Task: estimate the r²SCAN result for F incorporated on the O sublattice (FO) (site 5 of 8) in Hf2SnGeO8 (Pm) (1-in-16 replacement).
Answer: a 4.746 Å, cell parameter along the b axis 3.176 Å, length of lattice vector c 9.497 Å, mean dopant–neighbour distance over the 3 closest atoms 2.232 Å and ΔV_atom/V_atom 2.611 %

Task: estimate the HSE result for ScCuSnS3 (Cmc21).
Answer: a 3.813 Å, cell parameter along the b axis 13.04 Å, length of lattice vector c 9.890 Å, mass per unit volume 4.367 g/cm³, average nearest-neighbour interatomic distance 2.407 Å and min. internuclear distance 2.286 Å

Q: What does GGA-PBEsol give for Ge incorporated on the Sb sublattice (GeSb) (7-fold site) in BaSbH (P1) (1-in-12 replacement)?
A: The a is 5.355 Å, the cell parameter along the b axis is 5.419 Å, the length of lattice vector c is 6.512 Å, the average distance from the dopant site to its nearest neighbor is 2.742 Å and the ΔV_atom/V_atom is -1.054 %.

Task: estimate the GGA-PBEsol result for a (10-10) film of MgSc2B6 (about 14 Å thick ({11-20} on the underlying hexagonal axes)).
Answer: a 3.486 Å, cell parameter along the b axis 5.379 Å, average nearest-neighbour interatomic distance 1.972 Å and thickness d from the bottommost to the topmost atom 12.60 Å

Q: What does GGA-PBEsol give for Mg4Pt2PdIn (C2/m)?
A: The a is 7.846 Å, the cell parameter along the b axis is 4.540 Å, the length of lattice vector c is 7.917 Å, the mass per unit volume is 8.839 g/cm³, the average nearest-neighbour interatomic distance is 2.704 Å and the mean interatomic distance between indium and its 14 nearest neighbouring atoms is 2.999 Å.

Q: What does r²SCAN give for MgBiO3 (R3)?
A: The a is 5.542 Å and the length of lattice vector c is 14.22 Å.

Task: estimate the r²SCAN result for Au substituting for Al in chalcopyrite CuAlS2 (I-42d) (1 in 8).
Answer: a 5.294 Å, length of lattice vector c 10.60 Å, mean dopant–neighbour distance over the 4 closest atoms 2.433 Å and ΔV_atom/V_atom 1.173 %

Q: What does r²SCAN give for Pd substituting for Ge in orthorhombic MgGeN2 (Pna21) (1 in 8)?
A: The a is 5.553 Å, the cell parameter along the b axis is 6.633 Å, the length of lattice vector c is 5.185 Å, the mean dopant–neighbour distance over the 4 closest atoms is 2.033 Å and the ΔV_atom/V_atom is 1.728 %.